First-principles data

With transition-state theory on rev-vdW-DF2//r2SCAN+rVV10, we obtain for the reaction SiH3CH3(g) → SiH3* + CH3* (dissociative adsorption) at two top atoms that surface each other across a trough (bare Si and bare Si) on otherwise hydrogen-covered silicon (110) surface (periodic surface cell, 1.25 nm²) (remark: r2SCAN+rVV10 missed its lab check on barriers) a log10 of the rate of crossing the barrier in s⁻¹ (from the gas at 1 Torr, per free site, 400 °C) of -0.6, a log10 of the rate of crossing the barrier in s⁻¹ (from the gas at 1 Torr, per free site, 600 °C) of 0.0, a log10 of the rate of crossing the barrier in s⁻¹ (from the gas at 1 Torr, per free site, 800 °C) of 0.5, a log10 of the rate of crossing the barrier in s⁻¹ (from the gas at 1 Torr, per free site, 1000 °C) of 0.8, a log10 of the rate constant of crossing the barrier in s⁻¹ (from the adsorbed state, 400 °C) of 7.1 and a log10 of the rate constant of crossing the barrier in s⁻¹ (from the adsorbed state, 600 °C) of 7.9.

With RPBE//r2SCAN+rVV10, we obtain for the reaction Ga(CH3)2* → GaCH3* + CH3* (decomposition of an adsorbed fragment; the group's CH3 moves to a surface Ga atom that is three or more bonds from its site, and its Ga atom bonds to a surface N atom that is two bonds from its site) at two bonded surface atoms (Ga-H and N-Ga(CH3)2) on otherwise clean (10-10)-oriented GaN surface (periodic surface cell, 1.32 nm²) (remark: r2SCAN+rVV10 missed its lab check on barriers) an activation barrier of 0.32 eV and a reverse barrier of 0.52 eV.

Calculations on a single Rh adatom at an A step (with a square microfacet), with Ti in every second site of its edge, of Rh(111) with transition-state theory on RPBE with PBEsol's prefactor (remark: the same calculation in r2SCAN+rVV10 missed its lab check on barriers; the added element's arrangement is assumed) yield a rate per path of hopping along the step's foot (25 °C) of 0.10 s⁻¹, a rate per path of hopping along the step's foot (100 °C) of 54 s⁻¹, a rate per path of hopping along the step's foot (250 °C) of 70000 s⁻¹ and a rate per path of hopping along the step's foot (400 °C) of 3.7e+06 s⁻¹.

Calculations on interstitial F in amorphous In-Ga-Zn oxide (In:Ga:Zn = 3:2:1) (mean over sites, Fermi level at the conduction band minimum, against ½F2) with HISS (remark: a learned potential made the glass; not checked against measurements) yield a formation energy (charge -1) of -3.64 eV.

With HSE06 ΔSCF on r2SCAN geometries, we obtain for a pair made of a vacancy on the oxygen sublattice and a gallium substitutional on aluminum in alpha-alumina (charge 0, atom: Ga with 4 O at 1.96 to 2.23 Å, part of the defect) (remark: such values missed their lab check, which had only other elements) a core-level Ga 2p binding-energy shift (relative to Ga on Al's site at charge 0) of -0.45 eV.

Calculations on an adsorbate layer of CH3 on RuAl(100) with Al termination (cell cross-section 1.07 nm^2) with RPBE//rev-vdW-DF2 (remark: not checked against measurements) yield a mean adsorption energy per adsorbate (negative if bound) (0.9 per nm²) of -2.03 eV, a mean adsorption energy per adsorbate (negative if bound) (2.8 per nm²) of -1.99 eV, a mean adsorption energy per adsorbate (negative if bound) (5.6 per nm²) of -1.90 eV, a mean adsorption energy per adsorbate (negative if bound) (6.5 per nm²) of -1.82 eV, a mean adsorption energy per adsorbate (negative if bound) (7.4 per nm²) of -1.74 eV and a mean adsorption energy per adsorbate (negative if bound) (8.4 per nm²) of -1.62 eV.

With r2SCAN ΔSCF on r2SCAN+rVV10 geometries, we obtain for an In atom (in C2H6In; bonded to 2 C, and to As of the surface) of reacted InMe3 (split into C2H6In (on As) and CH3 (on Ga)) on clean GaAs(110) surface (θ = 0.74 nm⁻²) (remark: not checked against measurements; other products may be lower) a core-level In 3d5/2 binding-energy shift (relative to In bonded to 3 C in gaseous InMe3) of -0.75 eV, an initial-state part of the In 3d5/2 shift (relative to In bonded to 3 C in gaseous InMe3) of 1.40 eV and a final-state (screening) part of the In 3d5/2 shift (relative to In bonded to 3 C in gaseous InMe3) of -2.15 eV.

Calculations on fluorite-type PtAl2 (space group Fm-3m) (r2SCAN structure) with HSE yield a product ρλ of resistivity and mean free path (constant mean free path) of 8.14 ×10⁻¹⁶ Ω m².

With PBE0-D3(BJ), we obtain for gaseous [Pb(OEt)2]2 a shortest Pb-O distance (centre to ligand) of 2.100 Å, a longest Pb-O distance (centre to ligand) of 2.279 Å, an intrinsic atomic orbital charge on the central Pb of 0.97 e, a Bader charge on the central Pb of 1.30 e and a distance between the two central atoms of 3.652 Å.

With CCSD(T)//ωB97X-D3(BJ), we obtain for the electron-impact fragmentation of GeCl2Br gas into the cation GeClBr⁺ and the atomic anion Cl⁻ (remark: not checked against measurements) a thermochemical threshold energy at 0 K of 8.30 eV.

Calculations on the aqueous oxidation of the Si-Si bond of SiH2(OH)-SiH2F (a cluster model of silicon) by H2O2 (3 further explicit waters, etchant at 1 mol/L, an alternative to the lowest path found, multistep oxidation) with r2SCAN-D4/SMD//B3LYP-D4 (remark: this method missed its lab check) yield a Gibbs energy barrier at 25 °C (largest rise from the reactants or any minimum reached first) of 48.1 kJ/mol.

Calculations on a single Mo adatom on clean TaC(100) with r2SCAN+rVV10 yield a distance to the nearest C atom (at its lowest site) of 1.89 Å, a height above the clean surface's outermost atom (at its lowest site) of 1.77 Å, a Bader charge (at its lowest site) of 0.07 e and a magnitude of its Hirshfeld spin moment (at its lowest site) of 1.25 μB.

Calculations on H2SO4-assisted hydrolysis of the Si–O bond in the SiO2 cluster model Si(OSiH3)F2-OSiH3 in aqueous solution (microsolvated by 3 additional H2O, c(preassociated etchant) = 1 mol/L, associative path) with LC-ωPBE-D3(BJ)/SMD//B3LYP-D4 (remark: this method missed its lab check) yield a Gibbs energy barrier at 25 °C (largest rise from the reactants or any minimum reached first) of 63.0 kJ/mol and a log10 of the Eyring rate per bond in s⁻¹ (25 °C, 1 mol/L of preassociated etchant) of 1.8.

With LAK on r2SCAN geometries, we obtain for an O atom (neighbours Ga at 1.82 Å (which has 4 O), Ga at 1.91 Å (4 O), Ga at 2.05 Å (5 O); 1.87 Å from the defect) at an O vacancy (charge +1; the missing O was bonded to 3 Ga; nearest metals Ga at 1.7 Å, Ga at 2.0 Å, Ga at 2.3 Å, Ga at 3.3 Å and Ga at 3.3 Å) in non-crystalline Ga2O3 (remark: a learned potential made the glass; this form is never the stable one in HSE06) a net s spin on the atom (in its PAW sphere) of 0.007 electrons and a net p spin on the atom (in its PAW sphere) of 0.061 electrons.

With LAK + Boltzmann transport with a constant mean free path, we obtain for ReGe2 (space group C2/m, monoclinic) (crystal structure from r²SCAN, cell edges b, c, a in order of increasing length) (remark: not checked against measurements) a transverse orbital magnetoresistance Δρ/ρ (averaged over three axes, with field times mean free path at 100 T nm) of 2.4 %, a transverse orbital magnetoresistance Δρ/ρ (averaged over three axes, with field times mean free path at 1000 T nm) of 66 %, a longitudinal orbital magnetoresistance Δρ/ρ (averaged over three axes, with field times mean free path at 100 T nm) of 0.84 % and a longitudinal orbital magnetoresistance Δρ/ρ (averaged over three axes, with field times mean free path at 1000 T nm) of 15 %.

With rev-vdW-DF2, we obtain for Si3H8* → SiH3SiHSiH3* + H* on Si-terminated C54-TiSi2(111) with 10.3 Cl/nm² preadsorbed (cell cross-section 1.36 nm^2) (remark: this method missed its lab check on clean surfaces' barriers; the layer has a lower arrangement that the search missed; the surface itself rearranges; counts from the reactant's rearranged layer; the top may be too high, as its layer is in a higher form than the reactant's; may include a further rebuilding of the surface; the clean surface was searched harder than the layer; it binds differently on the clean surface; the clean surface's value is doubtful) an energy of the transition state less that on the clean surface, both relative to the gas of 2.31 eV.

Calculations on HfCl4 adsorbed on a full inhibitor layer of 1,3-dimethylimidazol-2-ylidene (bound by IMe + H* → C5H9N2*; 0.7 per nm²) on amorphous SiO2 with 4.1 OH per nm² (1.45 nm² cell) with transition-state theory on ωB97M-V//r2SCAN+rVV10 (remark: not checked against measurements; one patch of a glass that a learned potential made; the slab has a lower form; with estimated vibrations) yield a Arrhenius activation energy of molecular desorption (250 °C) of 2.53 eV, a log10 of the rate constant of molecular desorption in s⁻¹ (150 °C) of -12.1, a log10 of the rate constant of molecular desorption in s⁻¹ (250 °C) of -6.4 and a log10 of the rate constant of molecular desorption in s⁻¹ (350 °C) of -2.5.

With ωB97X-D3(BJ), we obtain for gaseous Ni(C2H4)(CO)⁻ (doublet, anion of: carbonyl(ethylene)nickel) a shortest Ni-C distance (center to ligand) of 1.730 Å, a longest Ni-C distance (center to ligand) of 1.993 Å and a C-Ni-C2H4 angle of 172 degrees.

With RPBE, we obtain for the As_2O≡Ga• defect near the interface of Al2O3 on cation-ended In0.5Ga0.5As(001) (0.5 Å into the In0.5Ga0.5As from interface 2, the lower cation-terminated (001) face of In0.5Ga0.5As against Al2O3, total charge 0, reaction: Ga-H + HF → Ga-F + H2) (remark: one path at one site in one model; not checked against measurements) a forward barrier of 0.09 eV, a reverse barrier of 0.71 eV and a reaction energy (final less initial state) of -0.61 eV.

With CCSD(T)//ωB97X-D3(BJ), we obtain for the gas-phase dissociative ionization e⁻ + IO2 → IO⁺ + O + 2 e⁻ (remark: not checked against measurements) a thermochemical threshold energy at 0 K of 12.21 eV.

With r2SCAN+rVV10//rev-vdW-DF2, we obtain for the Si-terminated MoSi2(10-11) slab (hexagonal bulk structure) with CH3CH2CH2 adsorbed (remark: the same calculation in rev-vdW-DF2 missed its lab check) a formation energy (against CH4(g) and H2(g)) of 1.26 eV.

With HSE06 ΔSCF on r2SCAN geometries, we obtain for a pair made of a vacancy on the oxygen sublattice and a nitrogen substitutional on oxygen in A-type lanthanum oxide (charge +1, on the O site with 4 La at 2.37 to 2.45 Å and the O site with 6 La at 2.73 Å, atom: N with 6 La at 2.51 to 2.98 Å and 2 O at 3.16 Å, part of the defect) (remark: such values missed their lab check) a core-level N 1s binding-energy shift (relative to N on O's site at charge -1) of 0.26 eV.

With harmonic transition-state theory on RPBE//rev-vdW-DF2, we obtain for H2(ads) + Br(ads) → HBr(ads) + H(ads) on Al-terminated Al3Ti(110) (remark: DFT didn't follow the whole path) a log10 of the forward rate constant in s⁻¹ (200 °C, per site at unit coverages) of -5.0, a log10 of the forward rate constant in s⁻¹ (300 °C, per site at unit coverages) of -2.4, a log10 of the forward rate constant in s⁻¹ (400 °C, per site at unit coverages) of -0.7 and a log10 of the backward rate constant in s⁻¹ (300 °C, per site at unit coverages) of 10.9.

Calculations on SnH3Br⁺ → Br⁺ + SnH3 in the gas phase with ωB97M-V//ωB97X-D3(BJ) (remark: not checked against measurements) yield a dissociation energy at 0 K of 5.08 eV.

Calculations on Mo(CO)6 on TiN(111) with θ(O) = 1 ML in the next N lattice positions and θ(H) = 1/3 ML on top of the O (1.08 intact molecules per nm²) with r2SCAN+rVV10 (remark: not checked against measurements; an idealized termination) yield an adsorption energy (negative if bound) of -0.52 eV.

Calculations on CuAl (space group C2/m, monoclinic) (off-stoichiometric, +0.2 at.% Cu, cell angle beta = 125 deg) with PBEsol + dilute-defect thermodynamics (remark: the same calculation in r2SCAN missed its lab check on diffusion in compounds; a lower path may exist) yield an effective activation energy at 300 °C of diffusion by the Al antisite-vacancy pair, formation plus migration (along b) of 2.75 eV and an effective activation energy at 300 °C of diffusion by the Cu antisite-vacancy pair, formation plus migration (along b) of 1.92 eV.

Calculations on an isolated pair of neutral Zn and Sr atoms (lowest electronic state found, head-on collision, by centre-of-mass energy) with scalar-relativistic Hartree-Fock (remark: not checked against measurements) yield a distance of closest approach (at 1000 eV) of 0.606 Å and a distance of closest approach (at 3000 eV) of 0.4218 Å.

With rev-vdW-DF2 with HSE06 band edges, we obtain for interstitial W in wurtzite CdS (space group P63mc) (with the pure elements as reservoirs) (remark: a lower state may be missing; an unsure finite-size correction; not checked against measurements) a formation energy with Fermi level in mid gap of 4.14 eV and a most stable charge with Fermi level in mid gap of 3 e.

Calculations on aqueous-phase Si–N bond breaking by H3PO4 in silicon nitride modeled by the Si(NH2)3-NHSiF3 cluster (with 3 extra explicit water molecules and 1 M etchant, via an associative route) with r2SCAN-D4/SMD//B3LYP-D4 (remark: this method missed its lab check) yield a Gibbs energy of the reactant complex relative to the separated reactants (25 °C) of -15.2 kJ/mol, a Gibbs energy of the first transition state relative to the separated reactants (Si-O forms, 25 °C) of 14.6 kJ/mol, a Gibbs energy of the first intermediate relative to the separated reactants (adduct, 25 °C) of 11.1 kJ/mol, a Gibbs energy of the second transition state relative to the separated reactants (3 H transfers, 25 °C) of 5.0 kJ/mol, a Gibbs energy of the second intermediate relative to the separated reactants (adduct, 25 °C) of -50.6 kJ/mol and a Gibbs energy of the third transition state relative to the separated reactants (H transfer, 25 °C) of 0.9 kJ/mol.

With r²SCAN, we obtain for the 11 O atoms (those within 4 Å of the defect) at interstitial H (charge -1; as H on metal; nearest metals Ga at 1.7 Å, In at 2.0 Å, In at 2.4 Å, In at 3.2 Å and Ga at 3.4 Å) in low-density amorphous InGaZnO4 (4.75 g/cm³) (remark: not checked against measurements; a learned potential made the glass; usually not the lowest form at this charge; without the cell's charged background, about 0.2 eV higher per unit of positive charge) a mean initial-state O 1s binding-energy shift (relative to the same atoms without the defect) of -0.32 eV.

Calculations on an S atom (in F3S, which has no bond to the surface; bonded to 3 F) of reacted SF6 (split into F3S (with no bond to the surface) and 3 × F (on Ru)) on O-precovered Ru(0001) (0.25 ML, hcp sites, 2×2) (θ = 0.99 nm⁻²) with r2SCAN+rVV10 (remark: other products may be lower) yield a shortest bond length S-F of 1.55 Å, a longest bond length S-F of 1.58 Å and a height above the adsorbate-free surface's top heavy atom of 2.1 Å.

With optB88-vdW//rev-vdW-DF2, we obtain for the HfSi(210) surface reaction SiCl3I* → SiCl2I* + Cl* (Si-terminated slab, cell edges b < c < a) (remark: the same calculation in rev-vdW-DF2 missed its lab check; it probably has a faster way to split; no saddle was found on the path) an energy of the proposed path's top relative to the gas-phase reactant of -2.23 eV.